DFT results

| formula | symmetry | system | experiment | theory | remark | result |
|---|---|---|---|---|---|---|
| IrAl | Pm-3m, cubic | fixed NiAl cell | - | DFT-LDA | doubtful | electronic DOS in a window of about ±0.2 eV centered on the Fermi energy 0.167 states/eV per atom; mean magnitude of the group velocity on the Fermi surface 5.957 10⁵ m/s |
| Ca2Cu6P5 | I4/mmm, tetragonal | biaxial ε∥ = -2%, (001) plane | - | DFT (PBE) | doubtful | mean in-plane stress σ∥ (positive = tensile) -3.347 GPa |
| La3Sc3Tl2C2 | P-4m2, tetragonal | biaxial ε∥ = +3%, (001) plane | - | PET-OMat-S (machine-learned potential) | - | total energy per atom referenced to zero strain 15.03 meV/atom; mean in-plane stress σ∥ (positive = tensile) 3.253 GPa |
| ordered W0.25Mo0.75S2 | Pmm2, orthorhombic | biaxial ε∥ = +1%, (010) plane | - | rev-vdW-DF2 | - | total energy per atom referenced to zero strain 3.016 meV/atom; mean in-plane stress σ∥ (positive = tensile) 2.675 GPa |
| Pb4SSeTe2 | Pmm2, orthorhombic | biaxial ε∥ = -1.6%, (010) plane | - | GFN1-xTB (tight binding) | - | total energy per atom referenced to zero strain 12.65 meV/atom; mean in-plane stress σ∥ (positive = tensile) -4.828 GPa |
| spinel MgGa2O4 | Fd-3m, cubic | biaxial ε∥ = +1%, (001) plane | - | GFN1-xTB (tight binding) | - | total energy per atom referenced to zero strain 0.574 meV/atom; mean in-plane stress σ∥ (positive = tensile) 0.849 GPa |
| BaAgBi | P63/mmc | at 1.5 GPa | - | PET-OMat-S (machine-learned potential) | without LO-TO splitting | highest phonon wavenumber at q = 0 (without LO–TO splitting) 123 cm-1 |
| spinel V3O4 | - | fixed Fe3O4 cell | - | DFT (PBE) | - | ⟨dNN⟩ 1.947 Å; V-site bond distance averaged over the first neighbor shell 2.015 Å |
| Ni4In5Ga3 | P-43m | - | - | MACE-MPA-0 (machine-learned potential) | - | volume per atom 18.6 Å³ per atom |
| wurtzite CdSe | P63mc | +1.2% biaxial strain in the (0001) plane | unstrained CdSe (wurtzite, P63mc): electron mass 0.13 m_e (300 K) | PBE+D3(BJ) | - | me* 0.06 m0 |
| BaTi2O5 | C2/m, monoclinic | biaxial ε∥ = -3%, (001) plane | - | DFT (r2SCAN) | - | me* 0.84 m0 |
| ZrSSe | - | sheet | - | LDA (VWN) | - | theoretical lowest direct band-gap energy E_dir 0.465 eV |
| LuNbP2I2 | Pm, monoclinic | biaxially strained by +4.5% in the (100) plane, cell otherwise fixed | - | HSE06@PBE | - | theoretical lowest direct band-gap energy E_dir 1.891 eV |
| Zn5SeTe4 | R3m | - | - | DFT (PBEsol) | - | volume per atom 26.8 Å³ per atom |
| ordered Cs0.5K0.5Cl | R-3m, rhombohedral | biaxial ε∥ = +0.5%, (0001) plane | - | DFT (PBEsol) | - | ε(0) 5.8 |
| ordered MoAs0.5P0.5 | P-6m2, hexagonal | - | - | DFT (PBEsol) | - | ΔEf -0.52 eV/atom |
| Ta6Cr3Mn3C2 | Imm2 | - | - | DFT (PBE) | - | ΔEf -0.32 eV/atom |
| InGaAlSb3 | Imm2, orthorhombic | biaxial ε∥ = -1%, (100) plane | - | DFT (PBEsol) | - | total energy per atom referenced to zero strain 1.931 meV/atom; mean in-plane stress σ∥ (positive = tensile) -1.014 GPa |
| ordered In0.75Ga0.25As | P-43m, cubic | - | - | DFT-LDA | doubtful; without LO-TO splitting | highest phonon wavenumber at q = 0 (without LO–TO splitting) 230 cm-1 |
| ordered CdSe0.5Te0.5 | R3m, rhombohedral | - | - | WC | doubtful: the gap is so narrow that the bands may be crossed or inverted | theoretical lowest direct band-gap energy E_dir 0.076 eV |
| MnTe | P63/mmc, hexagonal | pressure: 2 GPa | - | DFT (PBE) | doubtful | electronic DOS in a window of about ±0.2 eV centered on the Fermi energy 0.438 states/eV per atom |
| Pb2TiSnO6 | P4/mmm, tetragonal | - | - | revTPSS | doubtful: it includes the strain energy of another functional's geometry | ΔEf -1.92 eV/atom |
| Ni | - | - | density 8.91 g/cm³ (fc cubic, 293 K), a = 3.524 Å (fcc) | DFT (PBE) | - | crystallographic density Dx 8.962 g/cm^3; ⟨dNN⟩ 2.487 Å; lattice parameter a 3.517 Å; mean distance d_avg of the 12 nearest atoms from the Ni site 2.487 Å |
| NbOS | Cmmm | - | - | AM05 | - | electronic DOS in a window of about ±0.2 eV centered on the Fermi energy 0.528 states/eV per atom |
| Si8C7Ge | P3m1, trigonal | - | - | GFN1-xTB (tight binding) | - | volume per atom 12.8 Å³ per atom |
| ordered Ga0.5Al0.5Bi | P-4m2, tetragonal | - | - | PET-OMat-S+D3(BJ) (machine-learned potential) | without LO-TO splitting | highest phonon wavenumber at q = 0 (without LO–TO splitting) 296 cm-1 |
| Ga3AlP2N2 | P3m1 | - | - | PET-MAD-S 1.6 (machine-learned potential) | - | bulk modulus K 115 GPa |
| BaSrZrTiO6 | P42/m | - | - | MACE-MPA-0 (machine-learned potential) | - | volume per atom 13.8 Å³ per atom |
| PbBi2TiO6 | R3 | - | - | PBE0 | doubtful: the k-points may have missed a band edge, or a crossing of bands | theoretical lowest direct band-gap energy E_dir 4.129 eV |
| TaV3O8 | Cmmm, orthorhombic | biaxial ε∥ = +0.8%, (100) plane | - | PET-OMat-S (machine-learned potential) | - | total energy per atom referenced to zero strain 2.319 meV/atom; mean in-plane stress σ∥ (positive = tensile) 4.228 GPa |
| Mo4S3Se4Te | Pm | - | - | PBE+D3(BJ) | - | theoretical lowest direct band-gap energy E_dir 1.100 eV |
| HgZn5S6 | Pm | - | - | PET-OMat-S (machine-learned potential) | - | ΔEf -0.69 eV/atom |